Simulation summary

Q: What does detailed balance with unit sticking on optB88-vdW//rev-vdW-DF2 give for cymene adsorbed on Ru(0001) (cymene: p-cymene) (remark: the same calculation in rev-vdW-DF2 missed its lab check on binding energies)?
A: The lg(k_des/s⁻¹) at T = 200 °C is -7.7, the lg(k_des/s⁻¹) at T = 300 °C is -3.0 and the lg(k_des/s⁻¹) at T = 400 °C is 0.3.

Task: estimate the detailed balance with unit sticking on rev-vdW-DF2 result for SiI3N(CH3)2 adsorbed on Si-terminated tetragonal WSi2(112) (remark: this method missed its lab check on binding energies).
Answer: lg(k_des/s⁻¹) at T = 200 °C 7.1, lg(k_des/s⁻¹) at T = 300 °C 9.1 and lg(k_des/s⁻¹) at T = 400 °C 10.6

Task: estimate the detailed balance with unit sticking on RPBE//rev-vdW-DF2 result for AlH3 on the mixed aluminum/iridium-terminated IrAl (110) surface (remark: the same calculation in rev-vdW-DF2 missed its lab check on binding energies; a bond is so stretched that an adsorbate may be little more than its pieces).
Answer: lg(k_des/s⁻¹) at T = 200 °C -17.8, lg(k_des/s⁻¹) at T = 300 °C -12.0 and lg(k_des/s⁻¹) at T = 400 °C -7.9

Task: estimate the detailed balance with unit sticking on optB88-vdW//rev-vdW-DF2 result for Al(C2H5)2Cp adsorbed on Al/Sc-terminated Al3Sc(111) (remark: the same calculation in rev-vdW-DF2 missed its lab check on binding energies).
Answer: lg(k_des/s⁻¹) at T = 200 °C 3.3, lg(k_des/s⁻¹) at T = 300 °C 6.1 and lg(k_des/s⁻¹) at T = 400 °C 8.1

Task: estimate the detailed balance with unit sticking on optB88-vdW//rev-vdW-DF2 result for CO on Ni(111) (remark: the same calculation in rev-vdW-DF2 missed its lab check on binding energies).
Answer: lg(k_des/s⁻¹) at T = 200 °C -3.9, lg(k_des/s⁻¹) at T = 300 °C -0.4 and lg(k_des/s⁻¹) at T = 400 °C 2.0

Task: estimate the detailed balance with unit sticking on optB88-vdW//rev-vdW-DF2 result for AlClF2 adsorbed on the (100) facet of RuAl with Al as the terminating layer (remark: the same calculation in rev-vdW-DF2 missed its lab check on binding energies).
Answer: lg(k_des/s⁻¹) at T = 200 °C -11.9, lg(k_des/s⁻¹) at T = 300 °C -6.8 and lg(k_des/s⁻¹) at T = 400 °C -3.2

Task: estimate the detailed balance with unit sticking on r2SCAN+rVV10//rev-vdW-DF2 result for SiCl2 adsorbed on Ni-terminated δ-Ni2Si(100) (axes b < a < c) (remark: the same calculation in rev-vdW-DF2 missed its lab check on binding energies).
Answer: lg(k_des/s⁻¹) at T = 200 °C -16.2, lg(k_des/s⁻¹) at T = 300 °C -10.5 and lg(k_des/s⁻¹) at T = 400 °C -6.4

Q: What does detailed balance with unit sticking on r2SCAN+rVV10//rev-vdW-DF2 give for IrCl(CO)3 on Ir(111) (remark: the same calculation in rev-vdW-DF2 missed its lab check on binding energies)?
A: The lg(k_des/s⁻¹) at T = 200 °C is -23.2, the lg(k_des/s⁻¹) at T = 300 °C is -16.0 and the lg(k_des/s⁻¹) at T = 400 °C is -11.0.

Task: estimate the detailed balance with unit sticking on rev-vdW-DF2 result for H2O on the Si/Ti-terminated C54 TiSi2(131) surface (a < b < c setting) (remark: this method missed its lab check on binding energies).
Answer: lg(k_des/s⁻¹) at T = 200 °C 3.9, lg(k_des/s⁻¹) at T = 300 °C 5.8 and lg(k_des/s⁻¹) at T = 400 °C 7.1

Task: estimate the detailed balance with unit sticking on optB88-vdW//rev-vdW-DF2 result for CH3C(CH2)OH on Rh(211) (remark: the same calculation in rev-vdW-DF2 missed its lab check on binding energies).
Answer: lg(k_des/s⁻¹) at T = 200 °C -1.0, lg(k_des/s⁻¹) at T = 300 °C 2.2 and lg(k_des/s⁻¹) at T = 400 °C 4.4

Q: What does detailed balance with unit sticking on r2SCAN+rVV10//rev-vdW-DF2 give for SiH3F on Mo(110) (remark: the same calculation in rev-vdW-DF2 missed its lab check on binding energies)?
A: The lg(k_des/s⁻¹) at T = 200 °C is -13.8, the lg(k_des/s⁻¹) at T = 300 °C is -8.5 and the lg(k_des/s⁻¹) at T = 400 °C is -4.8.

Task: estimate the detailed balance with unit sticking on r2SCAN+rVV10//rev-vdW-DF2 result for Al(CH3)ClI/γ-TiAl(110) (Al-terminated) (remark: the same calculation in rev-vdW-DF2 missed its lab check on binding energies; some starts fell apart, so it may be short-lived; the slab's lower magnetic state isn't used).
Answer: lg(k_des/s⁻¹) at T = 200 °C -2.4, lg(k_des/s⁻¹) at T = 300 °C 1.1 and lg(k_des/s⁻¹) at T = 400 °C 3.5